manganese dioxide (MnO2) [P4_2nm, No. 102], at 12 gigapascals / HSE06 / net moment 0.00 μB/atom
Co4 Ge1 Mg1 [P-6m2, No. 187], at 10 gigapascals / PBE (remark: doubtful) / net moment 0.53 μB/atom